DFT results

Calculations on Sn-site Si in Co4Ga3Sn [R-3m] (1 in 4) with r2SCAN meta-GGA (remark: doubtful) yield an average DOS within approximately ±0.4 eV of the Fermi level of 0.352 states/eV per atom, a degree of spin polarisation around E_F of 17.46 %, a net spin magnetic moment per cell of 8.543 μ_B and a largest local spin magnetic moment μ_spin of 0.938 μ_B.